Task: estimate the HSE06 + spin-orbit coupling result for electrons as charge carriers in BaZrO3 (BZO) (No. 167).
Answer: maximum PF/τ at 300 K 12 ×10¹⁰ W/(m K² s), maximum PF/τ at 600 K 39 ×10¹⁰ W/(m K² s) and maximum PF/τ at 900 K 76 ×10¹⁰ W/(m K² s)

Q: What does HSE06 + spin-orbit coupling give for hole carriers in Cu2SiSe3 (No. 9)?
A: The peak thermoelectric power factor per relaxation time at 300 K for a thermopower magnitude of 100 μV/K or more is 11 ×10¹⁰ W/(m K² s).

Task: estimate the r2SCAN + spin-orbit coupling result for electrons as charge carriers in HgCdTe2 (No. 31) (remark: The undoped crystal's own electrons and holes change the coefficient by 10 μV/K or more up to 10¹⁸ per cm³ at 600 K and up to 10¹⁸ at 900 K, and the second set's often at heavier doping and lower temperature too. Those values hang on the gap, and on giving electrons and holes the same relaxation time. r2SCAN usually makes a gap too narrow. HSE06 gives these bands a gap of 0.45 eV).
Answer: maximum PF/τ at 300 K 0.52 ×10¹⁰ W/(m K² s), maximum PF/τ at 600 K 1.8 ×10¹⁰ W/(m K² s) and maximum PF/τ at 900 K 3.6 ×10¹⁰ W/(m K² s)

Q: What does HSE06 + spin-orbit coupling give for electrons as charge carriers in tetragonal lanthanum oxyfluoride?
A: The maximum PF/τ at 300 K is 35 ×10¹⁰ W/(m K² s), the maximum PF/τ at 600 K is 59 ×10¹⁰ W/(m K² s) and the maximum PF/τ at 900 K is 76 ×10¹⁰ W/(m K² s).

Task: estimate the r2SCAN + spin-orbit coupling result for hole carriers in LuAsSe (No. 62) (remark: The undoped crystal's own electrons and holes change the coefficient by 10 μV/K or more up to 10¹⁹ per cm³ at 300 K, up to 10²⁰ at 600 K and up to 10²⁰ at 900 K, and the second set's often at heavier doping and lower temperature too. Those values, of which some even have their sign reversed, hang on the gap, and on giving electrons and holes the same relaxation time. r2SCAN usually makes a gap too narrow).
Answer: peak thermoelectric power factor per relaxation time at 300 K for a thermopower magnitude of 100 μV/K or more 6.0 ×10¹⁰ W/(m K² s) and peak thermoelectric power factor per relaxation time at 600 K for a thermopower magnitude of 100 μV/K or more 32 ×10¹⁰ W/(m K² s)

Task: estimate the HSE06 + spin-orbit coupling result for electrons in Li4Ca2MgSi2N6 (C2/m).
Answer: maximum PF/τ at 300 K 9.6 ×10¹⁰ W/(m K² s), maximum PF/τ at 600 K 32 ×10¹⁰ W/(m K² s) and maximum PF/τ at 900 K 55 ×10¹⁰ W/(m K² s)

Q: What does r2SCAN + spin-orbit coupling give for hole carriers in AlVO4 (aluminium vanadate) (No. 20)?
A: The maximum PF/τ at 300 K is 39 ×10¹⁰ W/(m K² s), the maximum PF/τ at 600 K is 59 ×10¹⁰ W/(m K² s) and the maximum PF/τ at 900 K is 64 ×10¹⁰ W/(m K² s).

Q: What does HSE06 + spin-orbit coupling give for electrons as charge carriers in NaPb2IO6 (No. 14)?
A: The maximum PF/τ at 300 K is 4.0 ×10¹⁰ W/(m K² s), the maximum PF/τ at 600 K is 11 ×10¹⁰ W/(m K² s) and the maximum PF/τ at 900 K is 18 ×10¹⁰ W/(m K² s).